Computed values

c-In₂O₃, Mo–vacancy complex (Mo_In–V_In), charge +1, spin 1/2, on the In site with 6 O at a mean 2.18 Å and the In site with 6 O at a mean 2.19 Å, about C1 symmetry, nucleus: Mo with 6 O at 1.75 to 2.20 Å, part of the defect, 5.45 Å from the atom with the most spin
functional: PBEsol on HSE06 geometries
remark: transition-metal guests' couplings missed their lab check; this charge is never the stable one
⁹⁵Mo Fermi-contact hyperfine constant: 0.06 MHz
molybdenum-95 axial hyperfine coupling b (A∥ = a + 2b): -0.02 MHz